When the gas-phase dissociation SeMeBr → SeBr + CH3 is calculated with ωB97M-V//ωB97X-D3(BJ) (remark: not checked against measurements), the D_0 is 2.54 eV.
We ran ωB97M-V//ωB97X-D3(BJ) on the reaction CrO2Br(g) → CrOBr(g) + O(g) (remark: not checked against measurements; unsure, as CCSD(T) disagrees; the double hybrid and the other functionals disagree) and found that its D_0 is 4.17 eV.
When Ru(CO)3(PF3) → Ru(CO)2(PF3) + CO (gas phase) is calculated with r2SCAN-D4//ωB97X-D3(BJ) (remark: not checked against measurements), the D_0 is 1.94 eV.
We ran CCSD(T)//ωB97X-D3(BJ) on the gas-phase dissociation Cu(OMe)2 → Cu(OMe) + OCH3 (remark: not checked against measurements) and found that its D_0 is 2.56 eV.
When the reaction SbHBr2(g) → SbHBr(g) + Br(g) is calculated with r2SCAN-D4//ωB97X-D3(BJ) (remark: not checked against measurements), the D_0 is 2.76 eV.
When the gas-phase dissociation SbH2Me → SbHMe + H is calculated with CCSD(T)//ωB97X-D3(BJ) (remark: not checked against measurements), the D_0 is 2.79 eV.
When the gas-phase dissociation RhF(CO)2 → Rh(CO)2 + F is calculated with CCSD(T)//ωB97X-D3(BJ) (remark: not checked against measurements), the D_0 is 4.49 eV.
When the gas-phase dissociation SiPh(OMe)2 → Si(OMe)2 + Ph is calculated with r2SCAN-D4//ωB97X-D3(BJ) (remark: not checked against measurements), the D_0 is 2.21 eV.
We ran CCSD(T)//ωB97X-D3(BJ) on the reaction BrCN(g) → CBr(g) + N(g) (parent molecule: cyanogen bromide) (remark: not checked against measurements) and found that its D_0 is 7.94 eV.
When the gas-phase dissociation ZnEt(OSiH3) → ZnEt + SiH3O is calculated with CCSD(T)//ωB97X-D3(BJ) (remark: not checked against measurements), the D_0 is 4.84 eV.
We ran PBE0-D3(BJ)//ωB97X-D3(BJ) on the reaction BFI(g) → BI(g) + F(g) (remark: not checked against measurements) and found that its D_0 is 5.81 eV.
When the gas-phase dissociation Hf(EtCp)(NMe2) → Hf(EtCp) + NMe2 is calculated with PBE0-D3(BJ)//ωB97X-D3(BJ) (remark: not checked against measurements), the D_0 is 3.77 eV.
We ran B2GP-PLYP-D3(BJ)//ωB97X-D3(BJ) on the gas-phase dissociation Mn(MeCp)(CO)2 → Mn(CO)2 + MeCp (remark: not checked against measurements; a ground state's spin is unsure; spin-contaminated) and found that its D_0 is 3.80 eV.
When the gas-phase dissociation AsCl2(NHMe) → AsCl(NHMe) + Cl is calculated with PBE0-D3(BJ)//ωB97X-D3(BJ) (remark: not checked against measurements), the D_0 is 3.33 eV.
We ran PBE0-D3(BJ)//ωB97X-D3(BJ) on the gas-phase dissociation Mo(Me-amd) → Mo + Me-amd (Me-amd: N,N'-dimethylacetamidinato) (remark: not checked against measurements) and found that its D_0 is 2.55 eV.
We ran r2SCAN-D4//ωB97X-D3(BJ) on the gas-phase dissociation SiPh(OMe)3 → SiPh(OMe)2 + OCH3 (remark: not checked against measurements) and found that its D_0 is 4.89 eV.
When the reaction CoOI2(g) → CoI2(g) + O(g) is calculated with ωB97M-V//ωB97X-D3(BJ) (remark: not checked against measurements; a ground state's spin is unsure), the D_0 is 1.62 eV.
We ran B2GP-PLYP-D3(BJ)//ωB97X-D3(BJ) on MoCl5(SH) → MoCl5 + SH (gas phase) (remark: not checked against measurements) and found that its D_0 is 1.16 eV.
When Zn(NiPr2) → Zn + NiPr2 (gas phase) is calculated with B2GP-PLYP-D3(BJ)//ωB97X-D3(BJ) (remark: not checked against measurements), the D_0 is 0.55 eV.
When the gas-phase dissociation SiF2Cl2 → SiFCl2 + F is calculated with B2GP-PLYP-D3(BJ)//ωB97X-D3(BJ) (remark: not checked against measurements), the D_0 is 6.69 eV.
When the gas-phase dissociation Zr(OEt) → Zr + OEt is calculated with ωB97M-V//ωB97X-D3(BJ) (remark: not checked against measurements; an atom's spin-orbit lowering may be too small; a structure keeps a stray imaginary mode), the D_0 is 4.72 eV.
When the gas-phase dissociation GaCl2(OtBu) → GaCl(OtBu) + Cl is calculated with ωB97M-V//ωB97X-D3(BJ) (remark: not checked against measurements), the D_0 is 4.20 eV.
We ran PBE0-D3(BJ)//ωB97X-D3(BJ) on the gas-phase dissociation Ta(allyl)Cl4 → TaCl4 + allyl (remark: not checked against measurements) and found that its D_0 is 1.84 eV.
When the reaction AlF2Cl(g) → AlFCl(g) + F(g) is calculated with ωB97M-V//ωB97X-D3(BJ) (remark: not checked against measurements), the D_0 is 6.63 eV.
We ran B2GP-PLYP-D3(BJ)//ωB97X-D3(BJ) on the gas-phase dissociation Hf(SiH3)(OMe)3 → Hf(OMe)3 + SiH3 (remark: not checked against measurements) and found that its D_0 is 2.95 eV.
When the reaction NiHBr(g) → NiH(g) + Br(g) is calculated with ωB97M-V//ωB97X-D3(BJ) (remark: not checked against measurements), the D_0 is 2.75 eV.
We ran r2SCAN-D4//ωB97X-D3(BJ) on the gas-phase dissociation OsH2 → OsH + H (remark: not checked against measurements) and found that its D_0 is 3.02 eV.
When the gas-phase dissociation ScMe2(OH) → ScMe2 + OH is calculated with B2GP-PLYP-D3(BJ)//ωB97X-D3(BJ) (remark: not checked against measurements), the D_0 is 5.58 eV.
We ran r2SCAN-D4//ωB97X-D3(BJ) on the reaction CCl3O(g) → COCl2(g) + Cl(g) (parent molecule: trichloromethoxy radical) (remark: not checked against measurements) and found that its D_0 is -0.47 eV.
When the reaction ZrF2Cl(g) → ZrF2(g) + Cl(g) is calculated with r2SCAN-D4//ωB97X-D3(BJ) (remark: not checked against measurements; a ground state's spin is unsure), the D_0 is 5.38 eV.
We ran PBE0-D3(BJ)//ωB97X-D3(BJ) on the reaction GaH2(OH)(g) → GaH(OH)(g) + H(g) (remark: not checked against measurements) and found that its D_0 is 3.20 eV.
When the gas-phase dissociation PhNHMe → Ph + NHMe (parent molecule: N-methylaniline) is calculated with r2SCAN-D4//ωB97X-D3(BJ) (remark: not checked against measurements), the D_0 is 3.97 eV.